Computed values

Compound & Space group & System & Theory & Remark & Result \\
\hline
bismuthinite (bismuth(III) sulfide) & Pnma & - & LAK & without LO-TO splitting & highest phonon wavenumber at q = 0 (without LO–TO splitting) 306 1/cm \\
B2 AlSc & Pm-3m & - & PBE+D3 & - & atomic volume 18 Å³ per atom \\
CZTS (Cu2ZnSnS4) & I-4 & on the r2SCAN structure & LAK & - & computed lowest direct bandgap 0.74 eV \\
InGdBa2Te5 & Cmc21 & - & B3LYP & in its own antiferromagnetic order & net magnetization 0.0 μB per atom \\